First-principles data

When the Mn(Zn) defect in wurtzite zinc(II) oxide (charge 0, spin 5/2, about C3v symmetry, nucleus: Mn with 4 O at 2.03 to 2.04 Å, part of the defect and with the most spin) is calculated with HSE, the local spin population from Voronoi analysis is 4.629 electrons, the integrated s spin density inside the atomic PAW sphere is 0.023 electrons, the net p-electron spin within the atom's projector augmented-wave sphere is 0.051 electrons and the integrated d spin density inside the atomic PAW sphere is 4.429 electrons. We ran r²SCAN on an O atom (neighbours Ga at 1.93 Å (which has 4 O), Ga at 1.97 Å (5 O), Ga at 1.99 Å (3 O), Zn at 2.07 Å (4 O); 3.2 Å from the defect) at an O vacancy holding one H (charge 0; as H on metal; the missing O was bonded to 3 Ga; nearest metals Ga at 1.7 Å, Ga at 2.0 Å, Ga at 2.0 Å, Zn at 3.5 Å and Ga at 3.5 Å) in amorphous Ga-Zn oxide (Ga:Zn = 2:1) (remark: a learned potential made the glass; this form is never the stable one in HSE06) and found that its local s spin magnetization inside the PAW sphere is 0.006 electrons and its α minus β p-electron population in the atom's PAW sphere is 0.034 electrons. We ran HSE06+D3(BJ) on an interstitial O defect in the near-interface region of an amorphous HfO2/monolayer MoS2 stack (0.1 Å into the monolayer MoS2 from interface 2, bonded to 3 Hf at charge +2, bonded to 3 Hf at charge -2) (remark: one site in one model; a metastable level; includes a wider rearrangement of the stack; the defect moves or rebonds away from this site; this method missed its lab check; includes rebonding) and found that its mass-weighted atomic displacement on charge capture or emission, ΔQ (+2/+1) is 6.9 amu^½ Å. We ran TASK on r2SCAN geometries on cubic SrTiO3 (Pm-3m) with Sb on 6.25% of the Ti sites (1.0×10²¹ cm⁻³) (periodic array of neutral dopants, at the undoped r2SCAN lattice, no spin-orbit coupling) (remark: not checked against measurements; forms that distort the whole host were lower) and found that its Fermi energy measured from the bottom of the conduction band in the dopant-free host with as many added electrons and a uniform neutralizing background is 0.140 eV. We ran one-shot HSE06 on r2SCAN+rVV10 orbitals and geometries on a freestanding (110)-oriented tetragonal Hf0.5Zr0.5O2 (P42/nmc) thin film with a thickness of 6 cation layers (indexed with a = 3.6 Å, b = 3.6 Å, c = 5.2 Å, Hf and Zr on alternating planes, each surface with 1 NH in place of O per 26 Å²) (remark: not checked against measurements; the bare film is only metastable; it may have no barrier to the lower form; only metastable) and found that its surface functionalization energy per O replaced by NH (from the bare film, reactant NH3, byproduct H2O, negative if downhill) is 0.826 eV. When the etch step (*Ge)GeCl3 + *Ge-Cl → *Ge + *Ge + GeCl4(g) (GeCl4 leaving, with a neighbour's Cl; once the site has reacted with 2 Cl2) on Cl-terminated Si0.5Ge0.5(100)-(2×1) surface with one Cl per dimer atom (Ge site with initial bonds d(Ge–Cl) = 2.17, 2.17 and 2.18 Å, d(Ge–Ge) = 2.57 Å, A_cell = 1.22 nm²) is calculated with r2SCAN+rVV10 (remark: not checked against measurements; includes the strain of a crowded layer; one random arrangement of the alloy), the reaction energy to the adsorbed products, before desorption is -0.49 eV. We ran ωB97M-V//ωB97X-D3(BJ) on the gas-phase dissociation Y(NHMe)3⁻ → Y(NHMe)2 + NHMe⁻ (remark: not checked against measurements) and found that its E_diss at 0 K is 3.61 eV. We ran HSE on the Cu(Y) defect in cubic yttrium(III) oxide (on Y bonded to 6 O at 2.28 Å on average, magnetization 2 μB per cell at charge 0 and 1 μB per cell at charge -1, not the lowest-energy form at charge -1) (remark: such values missed their lab check) and found that its emission FWHM at 0 K for electron capture in charge state 0 is 0.50 eV. We ran r2SCAN+rVV10 on the band of the Si-O stretch of OH bonded to Si (mixed with the motion of the slab's own bonds; the lower in wavenumber of 2 such; 2 modes per cell) at the reacting site after the step O-H* + O-HfBr3* → (O)2HfBr2* + HBr (earlier: HfBr4 binds at O-H and loses Br as HBr) on amorphous SiO2 slab bearing 4.1 OH per square nanometer of surface (slab model with a cell area of 1.5 nm²) (remark: one small patch, and a learned potential made the glass; the product may have lower forms) and found that its mean internuclear distance r of the bonds taking part in the stretch is 1.618 Å, its longitudinal interatomic force constant (Cartesian IFC) of the bond is 28.6 eV/Å² and its contrib. of named motion to band is 69 %. We ran GGA-PBEsol on Sr-deficient perovskite SrZrO3 with 1 Sr-site vacancy and 2 Sr-site Y per 8 f.u. (unstressed, most stable arrangement identified, Pm space group) (remark: not checked against measurements) and found that its calculated band gap is 3.8 eV. When the pre-reaction complex of the gas-phase insertion HfI4 + SiF2 → Hf(SiF2I)I3 (total electron spin 0) is calculated with PW6B95-D3(BJ)//ωB97X-D3(BJ) (remark: not checked against measurements), the enthalpy minus the summed enthalpies of the isolated reactants, all at 298 K is -37.1 kJ mol⁻¹. When C-on-O substitutional defect near the amorphous Al2O3/amorphous In3GaZn2O8 heterointerface (distance from interface 1 into the amorphous Al2O3: 0.3 Å) is calculated with HISS (remark: one site in one model; one charge is only metastable; includes a wider rearrangement of the stack; the same calculation in HSE06 missed its lab check), the +4/+3 CTL referenced to the VBM of amorphous In3GaZn2O8 is 4.53 eV, the +4/-2 CTL referenced to the VBM of amorphous In3GaZn2O8 is 3.34 eV, the +2/+1 CTL referenced to the VBM of amorphous In3GaZn2O8 is 4.18 eV and the 0/-1 CTL referenced to the VBM of amorphous In3GaZn2O8 is 3.45 eV.